Computed values

| compound | symmetry | system | theory | volume [Å³ per atom] |
|---|---|---|---|---|
| CoAu2CuIn2 | P3m1 | - | PET-OMat-S (machine-learned potential) | 17.1 |
| FePt2Zn | P4/mmm | (001) biaxial strain, ε = +1.2% | r2SCAN meta-GGA | 14.3 |